With DFT (PBEsol), we obtain for A15 Mo3Si an electronic density of states near the Fermi level (within about 0.4 eV) of 0.481 states/eV per atom.
With LAK, we obtain for the neutral V_Co defect (12-fold site) in Al5Co2 [P6_3/mmc, No. 194] (28-atom cell) an electronic density of states near the Fermi level (within about 0.4 eV) of 0.273 states/eV per atom.
With DFT-LDA, we obtain for ullmannite (NiSbS) an electronic density of states near the Fermi level (within about 0.4 eV) of 0.478 states/eV per atom.
Calculations on Cd substituting for Al (next to 9 Al and 3 Mo) in MoAl5 [P-1] (1 in 30) with DFT (PBE) yield an electronic density of states near the Fermi level (within about 0.4 eV) of 0.226 states/eV per atom.
Calculations on Zr substituting for Ba in Ba3C [P63/mcm] (5.56% Zr) with DFT (PBE) yield an electronic density of states near the Fermi level (within about 0.4 eV) of 0.954 states/eV per atom.
Calculations on the Si_P defect in VInP2Br2 [P-6m2, No. 187] (12.5% Si) with DFT-LDA yield an electronic density of states near the Fermi level (within about 0.4 eV) of 0.559 states/eV per atom.
Calculations on the neutral Si_Co defect (site 1 of 2) in Co4ZrCaSi4 [C2/m, No. 12] (30-atom cell) with DFT (PBE) yield an electronic density of states near the Fermi level (within about 0.4 eV) of 0.575 states/eV per atom.
Calculations on HfZrTi2N4 [C2/m] with DFT (PBEsol) yield an electronic density of states near the Fermi level (within about 0.4 eV) of 0.386 states/eV per atom.
Calculations on Al6Ag [C2/m, No. 12] with DFT (PBEsol) yield an electronic density of states near the Fermi level (within about 0.4 eV) of 0.392 states/eV per atom.
With optB88-vdW, we obtain for the Sc_Zr defect in TiZrHfN3 [P3m1, No. 156] (11.1% Sc) an electronic density of states near the Fermi level (within about 0.4 eV) of 0.345 states/eV per atom.
Calculations on the P_B defect in AlB2-type TaB2 (under +0.75% of biaxial strain in the (0001) plane, 6.25% P) with DFT (PBE) yield an electronic density of states near the Fermi level (within about 0.4 eV) of 0.366 states/eV per atom.
With vdW-DF-C09, we obtain for Nb3W5Se8S8 [P1] (remark: doubtful) an electronic density of states near the Fermi level (within about 0.4 eV) of 0.375 states/eV per atom.
With DFT (PBE), we obtain for AuPt [R-3m, No. 166] an electronic density of states near the Fermi level (within about 0.4 eV) of 0.640 states/eV per atom.
Calculations on the Ta_Nb defect (site 1 of 2) in MoWNb2S8 [Pmm2, No. 25] (1 in 8) with PBE+D3(BJ) yield an electronic density of states near the Fermi level (within about 0.4 eV) of 0.435 states/eV per atom.
Calculations on a neutral Ca vacancy in CaZrPt6 [P4/mmm] (32-atom cell) with DFT (PBE) yield an electronic density of states near the Fermi level (within about 0.4 eV) of 0.734 states/eV per atom.
With rVV10, we obtain for NiPt2Co [Cmmm, No. 65] an electronic density of states near the Fermi level (within about 0.4 eV) of 1.286 states/eV per atom, a near-E_F spin polarization of -43.21 % and a largest atomic spin magnetic moment of 1.847 μ_B.